First-principles data

Crystal & System & Method & Remark & Mean initial-state O 1s core-level shift (CLS) in binding energy vs. the same atoms without the defect [eV] \\
\hline
amorphous-phase InGaZnO$_{4}$ & 12 non-hydroxyl O atoms (those within 4 Å of the defect) at interstitial H (charge -1; as a hydroxyl; nearest metals Ga at 2.3 Å, Ga at 2.4 Å, Zn at 2.4 Å, In at 2.6 Å and Zn at 2.7 Å) & r²SCAN & not checked against measurements; a learned potential made the glass; it may ionize in a larger cell; metals trap two of the electrons, and in HSE06 such forms are almost never as stable as charge +1; includes a lasting rearrangement of the glass; without the cell's charged background, about 0.2 eV higher per unit of positive charge & -0.06 \\
amorphous 5:1:6 indium-gallium-zinc oxide & 11 O atoms (those within 4 Å of the defect) at an O vacancy (charge 0; the missing O was bonded to 4 In; nearest metals In at 1.5 Å, In at 2.1 Å, In at 2.2 Å, In at 2.6 Å and Zn at 3.7 Å) & r²SCAN & not checked against measurements; a learned potential made the glass & 0.13 \\